monoclinic Cs2Rb3IO6 (space group No. 12) / r2SCAN / quadrupole coupling size (I) 7.15 MHz / highest NQR line (I) 1.98 MHz